## luzonite Ga0.75Al0.25As (space group P-43m, cubic), Ni_i defect, an ordered alloy
HSE06 hybrid DFT results
remark: a lower state may be missing; less sure for a partly filled d or f shell; this method missed its lab check
(+1/0) thermodynamic transition level above the valence band edge: 0.74 eV
donor ionization energy (+1/0): 0.93 eV

## 3C-SiC (space group F-43m, cubic), F_C defect, net spin 0 μB at charge +3 and 1 μB at charge +2
r2SCAN meta-GGA results
remark: this method missed its lab check
(+3/+2) thermodynamic transition level above the valence band edge: 0.67 eV
(+3/+2) thermodynamic transition level below the conduction band edge: 1.05 eV

## ordered Hf0.5Zr0.5O2 (space group P2_1, monoclinic), Re_Hf defect, an ordered alloy
DD-RSH-CAM results
remark: spin-orbit coupling matters here, and is left out; less sure for a partly filled d or f shell; a charge may not be stable
(+3/+2) thermodynamic transition level above the valence band edge: 2.09 eV
(+3/+2) thermodynamic transition level below the conduction band edge: 4.63 eV
(+2/+1) thermodynamic transition level above the valence band edge: 2.32 eV
(+2/+1) thermodynamic transition level below the conduction band edge: 4.40 eV

## ordered ZnSe0.25S0.75 (space group P-43m, cubic), Li_Zn defect, an ordered alloy
r²SCAN with HSE06 band edges + a polaron self-interaction correction results
remark: may be too deep; the host's gap may be too narrow; this method missed its lab check
acceptor ionization energy (0/−1): 0.36 eV
(0/−1) thermodynamic transition level below the conduction band edge: 2.67 eV

## Zr atom occupying the B lattice site of a freestanding h-BN single layer
HSE06 hybrid DFT results
remark: the electrons may not be bound; such values missed their lab check
acceptor ionization energy (0/−1): 5.37 eV
absolute (0/-1) transition level (vacuum level = 0): -1.20 eV

## C (space group Fd-3m), B on C's site next to interstitial H, net spin 1 μB at charge -1 and 0 μB at charge -2
HSE06 hybrid DFT results
remark: the pair isn't bound at some charges
(−1/−2) thermodynamic transition level above the valence band edge: 5.02 eV
(−1/−2) thermodynamic transition level below the conduction band edge: 0.28 eV

## zinc-blende GaAs (space group F-43m), N on As's site next to Si on Ga's site, in its lowest form at each charge
HSE06 hybrid DFT results
remark: the pair may not be bound
(+1/−1) thermodynamic transition level above the valence band edge: 1.16 eV
pressure coefficient of ε(+1/-1) − E_V: 23 meV/GPa
pressure derivative of the (+1/-1) level depth below the conduction-band minimum: 95 meV/GPa

## ferroelectric orthorhombic HfO2, Sc_Hf-Ta_Hf pair, in its lowest form at each charge
DD-r²SCAN results
remark: its two charges lie on unlike sites or axes; not checked against measurements
acceptor ionization energy (0/−1): 5.22 eV
pressure coefficient of ε(0/-1) − E_V: 18 meV/GPa
pressure derivative of the (0/-1) level depth below the conduction-band minimum: -7 meV/GPa

## ZrSiO4 (space group I4_1/amd, tetragonal), Pt_i defect
G0W0 from r²SCAN + r²SCAN relaxation energies results
remark: a lower state may be missing; spin-orbit coupling matters here, and is left out; less sure for a partly filled d or f shell; a charge may not be stable; the host's gap may be too narrow; not converged with the cell's size; not checked against measurements
(+2/+1) thermodynamic transition level above the valence band edge: 3.04 eV
(+1/0) thermodynamic transition level above the valence band edge: 3.14 eV

## ordered In0.25Al0.75As (space group P-43m, cubic), B_i defect, an ordered alloy
r²SCAN with HSE06 band edges results
remark: a lower state may be missing; a charge may not be stable
(+1/0) thermodynamic transition level above the valence band edge: 1.43 eV
donor ionization energy (+1/0): 0.72 eV
acceptor ionization energy (0/−1): 1.52 eV
(0/−1) thermodynamic transition level below the conduction band edge: 0.63 eV

## B-Nb2O5 (space group C2/c, monoclinic), Ir_Nb defect
HSE06 hybrid DFT results
remark: spin-orbit coupling matters here, and is left out; less sure for a partly filled d or f shell; a charge may not be stable; the host's gap is unsure
(+3/+2) thermodynamic transition level above the valence band edge: 0.81 eV
(+3/+2) thermodynamic transition level below the conduction band edge: 3.27 eV
(+2/+1) thermodynamic transition level above the valence band edge: 0.88 eV
(+2/+1) thermodynamic transition level below the conduction band edge: 3.20 eV
acceptor ionization energy (0/−1): 2.26 eV
(0/−1) thermodynamic transition level below the conduction band edge: 1.82 eV

## anatase (TiO2), Zn_Ti defect, net spin 1 μB at charge +1 and 0 μB at charge 0
DD-r²SCAN results
remark: the same atoms are lower as another defect
(+1/0) thermodynamic transition level above the valence band edge: 1.10 eV
donor ionization energy (+1/0): 2.87 eV

## Al on P's site in free-standing monolayer phosphorene
r²SCAN+rVV10 + spin-orbit coupling results
remark: such values missed their lab check
acceptor ionization energy (0/−1): 1.29 eV
(0/−1) thermodynamic transition level below the conduction band edge: -0.26 eV
absolute (0/-1) transition level (vacuum level = 0): -3.90 eV

## YAG (Y3Al5O12) (space group Ia-3d), interstitial Au
DD-RSH-CAM results
remark: a lower state may be missing; spin-orbit coupling matters here, and is left out; less sure for a partly filled d or f shell; an unsure finite-size correction; the carriers may be the host's own; a charge may not be stable; the host's gap may be too wide; this method missed its lab check
(+5/+4) thermodynamic transition level above the valence band edge: 0.60 eV
(+5/+4) thermodynamic transition level below the conduction band edge: 7.48 eV

## wurtzite CdS (space group P6_3mc, hexagonal), vanadium substitutional on Cd
r²SCAN+rVV10 with HSE06 band edges results
remark: less sure for a partly filled d or f shell; this method missed its lab check
(+1/0) thermodynamic transition level above the valence band edge: 1.92 eV
donor ionization energy (+1/0): 0.31 eV

## alpha-TeO2 (space group P4_12_12, tetragonal), Ir_Te defect
G0W0 from r²SCAN + r²SCAN relaxation energies results
remark: spin-orbit coupling matters here, and is left out; less sure for a partly filled d or f shell; the host's gap may be too narrow; not converged with the cell's size; not checked against measurements
acceptor ionization energy (0/−1): 2.04 eV
(−1/−3) thermodynamic transition level above the valence band edge: 3.04 eV